Calculated properties

cubic cobalt monogermanide (001), 9.3 Å thick film; PET-OMat-S (machine-learned potential); surface formation energy: 1.26 J/m^2
MoVN$_{2}$ (11$\bar{2}$0) (space group P$\bar{6}$m2), 5.6 Å thick film; PET-MAD-S 1.6 (machine-learned potential); surface formation energy: 2.88 J/m^2
CdZnSe2 (space group P3m1), (11-20) surface, 4.1 Å film; r2SCAN+D4 (remark: doubtful: it includes the strain energy of another functional's geometry); surface formation energy: 0.37 J/m^2
Ag$_{3}$Pd (11$\bar{2}$0) (space group P$\bar{6}$m2), 4.2 Å thick film; DFT (PBE) (remark: doubtful: it includes the strain energy of another functional's geometry); surface formation energy: 1.15 J/m^2